Computed values

formula  space group  method  result
monoclinic Ba₄As₂ICl  P2/m  r2SCAN with spin–orbit coupling  valence-band spin splitting 0.00 meV; k-linear spin-splitting coefficient of the valence band 0.00 eV Å; conduction-band spin splitting Δc 0.00 meV; linear spin-splitting coefficient of the conduction band 0.00 eV Å
Fe3RhIr2  Cmmm  r²SCAN  C11 413 GPa; C12 98.4 GPa; C13 219 GPa; C22 410 GPa; C23 219 GPa; C33 296 GPa
orthorhombic LaCrSe₃  Pnma  r²SCAN  mh* (∥ b) 0.31 m_0; hole effective mass along the a axis 0.37 m_0; hole effective mass along [001] 1.6 m_0
trigonal Cs₂LiAlH₆  P-3m1  HSE06  calculated bandgap energy 3.7 eV